crystal & symmetry & theory & result & expt. \\
\hline
Na2SiS3 & Cmc21 & r2SCAN+rVV10 & density 2.01 g/cm³; energy above competing phases 38 meV/atom; cohesive energy 3.87 eV/atom & - \\
Ag2 Ba1 Ge1 Te4 & I222, No. 23 & HSEsol & density 6.17 g/cm³; energy above competing phases 19 meV/atom & - \\
OsGa & Pm-3m & r2SCAN & density 15.70 g/cm³; energy above competing phases 273 meV/atom; cohesive energy 5.40 eV/atom; states at Fermi level 0.70 per eV per atom & - \\
Al1 As2 In1 & R3m, No. 160 & r2SCAN & density 4.74 g/cm³; energy above competing phases 27 meV/atom; cohesive energy 3.41 eV/atom & - \\
cubic sodium molybdate & - & r2SCAN & density 3.67 g/cm³; energy above competing phases -103 meV/atom; cohesive energy 4.97 eV/atom & density = 3.6 g/cm³ (cubic, H1_1 type) \\
Ge1 Ni1 O6 Te1 & P-31c, No. 163 & r2SCAN+U & density 6.19 g/cm³; energy above competing phases 18 meV/atom & - \\
La2 O1 & P4/mmm, No. 123 & r2SCAN & density 7.05 g/cm³; energy above competing phases 40 meV/atom; cohesive energy 5.57 eV/atom; states at Fermi level 0.99 per eV per atom & - \\
barium manganate(V) & R-3m, No. 166 & r2SCAN & density 5.34 g/cm³; energy above competing phases -62 meV/atom; cohesive energy 5.28 eV/atom & density = 5.25 g/cm³ \\
Ca4 La1 Te5 & I4/mmm, No. 139 & PBEsol & density 4.95 g/cm³; energy above competing phases 16 meV/atom; states at Fermi level 0.20 per eV per atom & - \\
Bi2 Mn1 O6 Pd1 & C2/c, No. 15 & r2SCAN+U & density 8.96 g/cm³; energy above competing phases 106 meV/atom & - \\
LaGaTe2 & Cmcm & HSEsol & density 6.00 g/cm³; energy above competing phases 47 meV/atom & - \\
Al4 O15 Sr6 Y2 & C2, No. 5 & r2SCAN & density 4.50 g/cm³; energy above competing phases -10 meV/atom; cohesive energy 6.16 eV/atom & - \\
K2 Ni3 Se4 & Fddd, No. 70 & r2SCAN+rVV10 & density 4.68 g/cm³; energy above competing phases -34 meV/atom; cohesive energy 3.78 eV/atom & - \\
Ca3Al2O6 & I4/mmm & r2SCAN & density 3.56 g/cm³; energy above competing phases 42 meV/atom; cohesive energy 6.02 eV/atom & Ca3Al2O6 (Pa-3): density = 3.038 g/cm³ \\
calcium oxide & Pm-3m, No. 221 & r2SCAN & density 3.81 g/cm³; energy above competing phases 477 meV/atom; cohesive energy 5.20 eV/atom & CaO (Fm-3m): cohesive energy = 254 kcal/mol, or 5.51 eV per atom; CaO (lime, cubic, Fm-3m): density = 3.32 g/cm³ \\
In6 O12 Te1 & R-3, No. 148 & r2SCAN+rVV10 & density 7.23 g/cm³; energy above competing phases -1 meV/atom; cohesive energy 4.53 eV/atom & - \\